DFT results

compound & case & functional & remark & stable charge with the Fermi level at the VBM of Al0.25Ga0.75N [e] & stable charge with the Fermi level at the CBM of Al0.25Ga0.75N [e] \\
\hline
N dangling bond bonded to two Si and one Ga, close to the interface of Si$_3$N$_4$ on polar Al$_{0.25}$Ga$_{0.75}$N faces & d = 1.3 Å into a-Si$_3$N$_4$ from the metal-polar (0001) Al$_{0.25}$Ga$_{0.75}$N interface (#1) & HISS & one site in one model; shallow levels aren't counted; the carrier is trapped on other atoms nearby & 1 & -1 \\